Simulation summary

When nitrogen incorporated on the oxygen sublattice in anatase (titanium dioxide) is calculated with DFT (r2SCAN), the Bader charge on N for defect charge state q = +5 is 0.45 e, the Bader charge on N for defect charge state q = +4 is 0.14 e and the Bader charge on N for defect charge state q = -1 is -1.36 e.

When nitrogen at an interstitial site in zinc blende Ge0.5Si0.5 is calculated with DFT (r2SCAN), the Bader charge on N for defect charge state q = +1 is -2.16 e, the Bader charge on N for defect charge state q = 0 is -2.17 e and the Bader charge on N for defect charge state q = -1 is -2.14 e.